When rhombohedral InGaZnO₄ (R3m) with P substituting for 11.1% of the In (1.4×10²¹ dopants per cm³) (gallium and zinc occupying different crystal layers, neutral dopant superlattice, r2SCAN cell parameters of the undoped host, site symmetry m (Cs), SOC excluded) is calculated with HSE06 on r2SCAN geometries (remark: not checked against measurements), the calculated energy gap of the pure host crystal is 2.995 eV.
We ran HSE06 on r2SCAN geometries on MgZnO₂ (Pmc21) with Ge replacing 6.25% of the Mg atoms, i.e. 1.3×10²¹ Ge atoms per cm³ (atomically ordered alloy, neutral dopants on a regular lattice, r2SCAN cell of the dopant-free crystal, SOC off) (remark: not checked against measurements) and found that its calculated energy gap of the pure host crystal is 3.844 eV and its calculated minimum filled-to-empty band gap E_gap of the doped material across the Brillouin-zone sampling points is 2.353 eV.
When cubic BN (F-43m) doped with S on 1.56% of the N sites (1.3×10²¹ cm⁻³) (neutral dopants in a periodic supercell, undoped r2SCAN lattice parameters, without SOC) is calculated with TASK on r2SCAN geometries (remark: not checked against measurements), the calculated energy gap of the pure host crystal is 5.445 eV.
We ran LAK on r2SCAN geometries on the 4H polytype of SiC (P6₃mc) with titanium substituted for 6.25% of its silicon atoms (3.0×10²¹ dopants per cm³) (periodically repeated neutral dopants, k site coordinated by 4 C, r2SCAN lattice constants of the pristine host, site symmetry 3m, no SOC) (remark: not checked against measurements) and found that its calculated energy gap of the pure host crystal is 3.008 eV.
When crystalline AlP (F-43m) containing 6.25 Si_P impurities per hundred P sites (1.5×10²¹ cm⁻³) (neutral dopants in a periodic supercell, undoped r2SCAN lattice parameters, without SOC) is calculated with TASK on r2SCAN geometries (remark: not checked against measurements), the calculated energy gap of the pure host crystal is 2.491 eV.
We ran TASK on r2SCAN geometries on SiGe (F-43m) with Se on 1.56% of the Si sites (3.7×10²⁰ cm⁻³) (ordered alloy, periodic array of neutral dopants, at the undoped r2SCAN lattice, site symmetry -43m, no spin-orbit coupling) (remark: not checked against measurements) and found that its calculated energy gap of the pure host crystal is 1.105 eV.
When crystalline BP (F-43m) containing 3.12 Mg_B impurities per hundred B sites (1.3×10²¹ cm⁻³) (neutral dopants in a periodic supercell, undoped r2SCAN lattice parameters, without SOC) is calculated with r²SCAN (remark: not checked against measurements), the calculated energy gap of the pure host crystal is 1.411 eV.
We ran TASK on r2SCAN geometries on AlP (F-43m) with Ge on 1.56% of the P sites (3.8×10²⁰ cm⁻³) (periodic array of neutral dopants, at the undoped r2SCAN lattice, site symmetry 3m, no spin-orbit coupling) (remark: not checked against measurements) and found that its calculated energy gap of the pure host crystal is 2.492 eV.